Simulation summary

Q: What does B3LYP give for H3Se2 [P1]?
A: The computed energy band gap is 4.18 eV.

Task: estimate the PBEsol result for TiO2 [Pnma].
Answer: computed energy band gap 3.12 eV
Experiment gives TiO2 (anatase, I41/amd) a band gap of 3.2 eV (bulk value).